First-principles data

Formula  Symmetry  System  Theory  Result  experiment
CNbW  P4/nmm  -  DFT-PBEsol  frequency of the lowest Γ-point optical mode (negative values denote imaginary frequencies) 109.7 cm^-1; basal-plane resistivity due to electron-phonon scattering at 300 K 25.35 uOhm cm; c-axis resistivity due to electron-phonon scattering at 300 K 22.14 uOhm cm; electron-phonon coupling constant λ 0.874; electronic mean free path ℓ at 300 K 4.129 nm  -
PoTeSe4  P2/m  +5.4% shear strain between [100] and [010]  optB88-vdW  E(ε) − E(0) 6.462 meV/atom; shearing stress (τ) 1.312 GPa  -
K₂Lu₄NbO₁₂Ta  Cm  -  DFT-PBEsol  formation energy per atom -3.08 eV per atom  -
AlBaGaSe₄  Ama2  -  DFT-r2SCAN  static relative permittivity 8.6  -
HfCuSi2  P4/nmm  +2.4% biaxial strain in the (001) plane, other dimensions held  MGGAC  density of states N(E) averaged over approximately EF ± 0.2 eV 0.395 states/eV per atom  -
Cl₅NbRb₂Se  I4mm  -  PET-MAD-S 1.6 (machine-learned potential)  bulk modulus B 15 GPa  -
L10 PtV  -  +4.5% (100) biaxial strain, out-of-plane dimension fixed  PET-OMat-S (machine-learned potential)  frequency of the lowest Γ-point optical mode (negative values denote imaginary frequencies) 119.3 cm^-1  -
MgHg2ZnS4  P3m1  -  DFT-PBEsol  formation energy per atom -0.63 eV per atom  -
CaF₆InV  P312  -  DFT-PBEsol  formation energy per atom -2.88 eV per atom  -
Cd₅S₂Te₄Zn  P3m1  -  PET-OMAD-S (machine-learned potential)  elastic stiffness c44 13.01 GPa; ν (Hill average) 0.347; vL (polycrystal) 3.456 km s⁻¹; transverse sound velocity vt of the polycrystalline aggregate 1.672 km s⁻¹; Debye temperature (elastic) 180.4 K  -
GeSi₂  Imma  +0.5% uniaxial deformation along [010]  Tersoff (force field)  average volume per atom 20.9 A^3/atom  -
rocksalt aluminum nitride  -  -1% isotropic strain within the (111) plane  HSE06+BSE  refractive index at λ = 589 nm from the Bethe–Salpeter equation 2.362  unstrained AlN (P63mc): refractive index = 2.1